Computed values

BaPd₂Bi₂ intermetallic (P2₁/m, No. 11) by r2SCAN+rVV10 → Ba 5d PDOS at E_F (states/eV/Ba atom) 0.45, Pd 4d PDOS at E_F (states/eV/Pd atom) 0.30, Bi 6s PDOS at E_F (states/eV/Bi atom) 0.040, Bi 6p PDOS at E_F (states/eV/Bi atom) 0.56
W2CoRh (I4/mmm) by r²SCAN → W 5d PDOS at E_F (states/eV/W atom) 0.49, Co 3d PDOS at E_F (states/eV/Co atom) 0.55, Rh 4d PDOS at E_F (states/eV/Rh atom) 0.34
FePd5As (P4/mmm) by r²SCAN → Fe 3d PDOS at E_F (states/eV/Fe atom) 0.78, Pd 4d PDOS at E_F (states/eV/Pd atom) 0.11, As 4s PDOS at E_F (states/eV/As atom) 0.025, As 4p PDOS at E_F (states/eV/As atom) 0.19
AgGa₂ intermetallic (P4/mmm, No. 123) by r²SCAN → Ag 4d PDOS at E_F (states/eV/Ag atom) 0.070, Ga 4s PDOS at E_F (states/eV/Ga atom) 0.093, Ga 4p PDOS at E_F (states/eV/Ga atom) 0.30
Zr2NiPd (Amm2) by r²SCAN → Zr 4d PDOS at E_F (states/eV/Zr atom) 0.67, Ni 3d PDOS at E_F (states/eV/Ni atom) 0.23, Pd 4d PDOS at E_F (states/eV/Pd atom) 0.095
GaCrGeO₆ (P4₂nm, No. 102) by r2SCAN+U → Ga 4s PDOS at E_F (states/eV/Ga atom) 0.001, Ga 4p PDOS at E_F (states/eV/Ga atom) 0.006, Cr 3d PDOS at E_F (states/eV/Cr atom) 0.18, Ge 4s PDOS at E_F (states/eV/Ge atom) 0.00, Ge 4p PDOS at E_F (states/eV/Ge atom) 0.006, O 2p PDOS at E_F (states/eV/O atom) 0.042
La3Ag2Al (P4/mmm) by r²SCAN → La 5d PDOS at E_F (states/eV/La atom) 1.23, La 4f PDOS at E_F (states/eV/La atom) 0.11, Ag 4d PDOS at E_F (states/eV/Ag atom) 0.094, Al 3p PDOS at E_F (states/eV/Al atom) 0.32
ZnIn₄ intermetallic (I4/m, No. 87) by r²SCAN → Zn 3d PDOS at E_F (states/eV/Zn atom) 0.006, In 5s PDOS at E_F (states/eV/In atom) 0.13, In 5p PDOS at E_F (states/eV/In atom) 0.30